When an O atom (bonded to 3 Ga; 2.72 Å from the defect) at an O vacancy (charge +2; the missing O was bonded to 2 Ga and 1 Zn; nearest metals Zn at 2.3 Å, Ga at 2.9 Å, Ga at 2.9 Å, Zn at 3.0 Å and Zn at 3.2 Å) in amorphous gallium zinc oxide with an atomic Ga:Zn ratio of 1:5 is calculated with LAK on r2SCAN geometries (remark: such values missed their lab check; a learned potential made the glass; includes a lasting rearrangement of the glass), the C_Q (e²qQ/h) of ¹⁷O is 5.29 MHz.
When an O atom (of a hydroxyl; neighbours Zn at 2.04 Å (which has 4 O), Zn at 2.06 Å (4 O), Zn at 2.09 Å (4 O); H at 0.977 Å; 0.98 Å from the defect) at interstitial H (charge -1; as a hydroxyl; nearest metals Zn at 2.4 Å, Zn at 2.4 Å, Zn at 2.5 Å, Zn at 2.6 Å and Zn at 2.6 Å) in amorphous In-Zn oxide (In:Zn = 1:5) is calculated with HSE06 on r2SCAN geometries (remark: such values missed their lab check; a learned potential made the glass; it may ionize in a larger cell; metals trap two of the electrons, and in HSE06 such forms are almost never as stable as charge +1; includes a lasting rearrangement of the glass), the C_Q (e²qQ/h) of ¹⁷O is -6.04 MHz and the η_Q is 0.43.
When an O atom (bonded to 4 Zn; 3.79 Å from the defect) at an O vacancy (charge 0; the missing O was bonded to 1 Ga and 3 Zn; nearest metals Zn at 1.7 Å, Zn at 1.8 Å, Zn at 1.9 Å, Ga at 3.0 Å and Zn at 3.2 Å) in amorphous gallium zinc oxide with an atomic Ga:Zn ratio of 1:2 is calculated with LAK on r2SCAN geometries (remark: such values missed their lab check; a learned potential made the glass; includes a lasting rearrangement of the glass), the C_Q (e²qQ/h) of ¹⁷O is 2.31 MHz.
We ran LAK on r2SCAN geometries on an O atom (bonded to 4 Zn; to 1 In and 3 Zn without the defect; 3.24 Å from the defect) at an O vacancy (charge +2; the missing O was bonded to 3 In and 1 Zn; nearest metals In at 2.0 Å, Zn at 2.3 Å, In at 2.4 Å, In at 2.7 Å and In at 3.5 Å) in amorphous indium zinc oxide with an atomic In:Zn ratio of 1:3 (remark: such values missed their lab check; a learned potential made the glass; includes a lasting rearrangement of the glass) and found that its C_Q (e²qQ/h) of ¹⁷O is 4.17 MHz.